Computed values

- Bi4As2Se3 (space group P-3m1): r²SCAN density 7.81 g/cm³, energy above competing phases 34 meV/atom, cohesive energy 2.71 eV/atom
- tetragonal ordered Hf0.2Zr0.8C (space group I4/mmm, #139): r²SCAN formation energy -1.02 eV/atom
- Ca24Hf3RuO32 (space group Pm-3m): PBE0 density 4.07 g/cm³, energy above competing phases -1 meV/atom
- hexagonal TlMo3Se3 (space group P63/m, #176): r²SCAN density 7.45 g/cm³, energy above competing phases -61 meV/atom, cohesive energy 4.37 eV/atom
- hexagonal CaZrNi2As2 (space group P63/mmc, #194): r2SCAN+rVV10 energy of the cheapest swap of two unlike atoms 1.01 eV
- monoclinic Mg8Hg8Zn16OS31 (space group Cm, #8): r2SCANh magnetic moment 0.00 μB/atom
- hexagonal Ba3Ir(CN)3 (space group P63/m, #176): r2SCAN+rVV10 magnetic moment 0.00 μB/atom
- tetragonal Ti4Fe (space group I4/m, #87): r²SCAN shear modulus 48 GPa, Young's modulus 126 GPa
- SrPb15Se16 (space group Im-3m): r2SCAN+rVV10 density 7.96 g/cm³, energy above competing phases 3 meV/atom, cohesive energy 3.64 eV/atom
- monoclinic As4Se2S3 (space group C2/c, #15): r2SCAN+D4 formation energy -0.07 eV/atom
- cubic Sc3MoN4 (space group I-43m, #217): the study of doping limits (r2SCAN, against HSE06's band edges) p-type doping limit above the valence-band top -0.02 eV, n-type doping limit below the conduction-band bottom 0.40 eV, lower doping limit -0.02 eV
- InAsO4 (space group Pbcn): r²SCAN volume 11.0 Å³/atom
- orthorhombic Sc11Mg9Ni4 (space group Cmmm, #65): r2SCAN+rVV10 bulk modulus 61 GPa
- orthorhombic ZrNiSi2 (space group Cmcm, #63): GGA-PBEsol density 5.96 g/cm³, energy above competing phases 24 meV/atom, states at Fermi level 0.22 per eV per atom
- tetragonal Rb2BaTa2O7 (space group I4/mmm, #139): r²SCAN formation energy -2.97 eV/atom
- Sr5Pt2Zn5 (space group C2/m), neutral Zn vacancy, Zn-rich: r²SCAN formation energy 0.52 eV
- NiZr2S4 (space group C2/m): r²SCAN volume 18.4 Å³/atom
- RhBi2 (space group P-1): r2SCAN+rVV10 shear modulus 20 GPa, Young's modulus 52 GPa
- Rb16Hg7NiF32 (space group Pmmm), (201) surface: r²SCAN surface energy 0.30 J/m2
- orthorhombic K2CuP (space group Cmcm, #63), (1 1 0) slab, slab: large: the study of adsorption in HSE06 (starting from r2SCAN's structures) (remark: at this coverage) adsorption energy of H by HSE06 -0.02 eV
- orthorhombic LaRu2B2 (space group Fddd, #70), (1 0 1) slab: the study of adsorption in HSE06 (starting from r2SCAN's structures) adsorption energy of H by HSE06 -0.972 eV
- tetragonal Fe5Al2Si (space group I4/mmm, #139): r²SCAN volume 11.9 Å³/atom
- tetragonal WMn2Ni9 (space group P4/mmm, #123): r²SCAN lowest plasma frequency of any direction 1.03 eV, highest plasma frequency of any direction 3.34 eV, resistivity times mean free path 17.6 10⁻¹⁶ Ω m², resistivity times mean free path, along the best axis 12.2 10⁻¹⁶ Ω m², resistivity times mean free path, along the worst axis 138.0 10⁻¹⁶ Ω m², root-mean-square Fermi velocity 2.57 10⁵ m/s
- orthorhombic HgCdPCl (space group Pmma, #51): r2SCAN+rVV10 formation energy -0.55 eV/atom
- orthorhombic Cu2CdGeTe2S2 (space group Fmm2, #42): the study of doping limits (r2SCAN+rVV10, against HSE06's band edges) p-type doping limit above the valence-band top -0.15 eV, n-type doping limit below the conduction-band bottom 0.33 eV, lower doping limit -0.15 eV
- tetragonal RuRh2 (space group I4/mmm, #139): r²SCAN bulk modulus 298 GPa
- ScNb4C4 (space group C2/m), neutral C vacancy, C-rich: r²SCAN formation energy 1.85 eV
- Co6Ge2Si (space group Amm2), dilute Sn solute: r²SCAN heat of solution of Sn 0.91 eV, heat of solution of Sn at saturation 0.91 eV, change of volume by one atom of Sn 7.4 Å³
- orthorhombic NiIrO4 (space group Cmmm, #65), neutral oxygen vacancy, O-rich: r²SCAN formation energy 2.50 eV
- NiGeSb (space group P21/c): r2SCAN+rVV10 magnetic moment 0.00 μB/atom
- cubic Ca6MoO8 (space group Fm-3m, #225): r2SCAN+U shear modulus 72 GPa, Young's modulus 178 GPa
- rock-salt SrTe (space group Fm-3m), neutral Sr vacancy, Sr-rich: r²SCAN formation energy 6.47 eV